Simulation summary

| compound | case | functional | remark | result |
|---|---|---|---|---|
| Si-substituted ZrO2 with the tetragonal P42/nmc structure and an Si cation fraction of 6.25% | in-plane lattice fixed to the polar phase's (001) plane at +2% biaxial strain, most stable orientation of this phase, one Zr30Si2O64 special quasirandom structure | r2SCAN+rVV10 | not checked against measurements; the tetragonal cell is distorted, and is tetragonal only on average | calculated E_g (counting any defect levels) 4.48 eV |
| t-Hf0.5Zr0.5O2:Y (P42/nmc) with 12.5% Y on the cation sublattice and 3.12% charge-compensating V_O on the O sublattice | stress-free, Hf14Zr14Y4O62 SQS supercell, one configuration | HSE06 | not checked against measurements; the tetragonal cell is distorted, and is tetragonal only on average | calculated E_g (counting any defect levels) 5.66 eV |
| non-polar orthorhombic (Pbcn) HfO2 with Al on 12.5% of the cation sites and compensating vacancies on 3.12% of the O sites, with the dopants filling adjacent cation planes in turn, normal to the polar phase's b axis | Hf28Al4O62 supercell, zero stress | HSE06 on r2SCAN+rVV10 geometries | not checked against measurements | calculated E_g (counting any defect levels) 5.74 eV |
| polar Pca2₁ phase of HfO2 with 6.25 cat.% Si | (001)-oriented film at -3% epitaxial strain, biaxial, one Hf30Si2O64 special quasirandom structure, uniform switching through the Pbcm phase, oxygen ions passing through the cation planes | HSE06 on r2SCAN+rVV10 geometries | - | calculated E_g (at the transition state) 5.65 eV |
| Mg-substituted polar orthorhombic Hf0.5Zr0.5O2 with Mg on 6.25% of cation sites and 3.12% of the O sites vacant to compensate it | film orientation (111), 0% biaxial strain, Hf15Zr15Mg2O62 simulation cell, one quasi-random structure | LDA | not checked against measurements | calculated E_g (counting any defect levels) 3.78 eV |
| Si-substituted Hf0.5Zr0.5O2 with the tetragonal P42/nmc structure and an Si cation fraction of 6.25% | in-plane lattice fixed to the polar phase's (111) plane at -2% biaxial strain, most stable orientation of this phase, one Hf15Zr15Si2O64 special quasirandom structure | r2SCAN | not checked against measurements; the tetragonal cell is distorted, and is tetragonal only on average | calculated E_g (counting any defect levels) 4.67 eV |
| wurtzite-type AlN with boron substituted on 12.5% of the cation sites | fully relaxed, one Al42B6N48 SQS, lowest unconstrained polarization switching pathway found for 48 f.u. | HSE06 on r2SCAN+rVV10 geometries | - | calculated E_g (at the transition state) 5.32 eV |
| polar orthorhombic (Pca21) ZrO2 | (111) film at -3% biaxial strain, lowest unconstrained path found for polarization reversal in 32 formula units | HSE06 on r2SCAN+rVV10 geometries | - | calculated E_g (at the transition state) 5.62 eV |
| Sc-doped wurtzite GaN with Sc on 41.7% of cation sites, confined to alternate (0001) planes | Ga28Sc20N48 supercell, zero stress | LDA | the same calculation in HSE06 missed its lab check | calculated E_g (counting any defect levels) 2.42 eV |
| bulk AlN in the B4 (wurtzite) phase | no applied stress | PBEsol on r2SCAN+rVV10 geometries | not checked against measurements | calculated E_g 4.22 eV |
| a parallel bilayer of MoSe2 in AbA BcB stacking | at +4% biaxial strain, sites lettered from the bottom, anions in capitals | HSE06 on r2SCAN+rVV10 geometries | not checked against measurements | calculated E_g 0.89 eV |
| layered hexagonal (held flat) AlN with B on 8.33% of the cation sites | clamped to the wurtzite phase's (0001) plane at +1% biaxial strain, one quasi-random Al44B4N48 cell | HSE06 on r2SCAN+rVV10 geometries | this method missed its lab check | calculated E_g (counting any defect levels) 4.77 eV |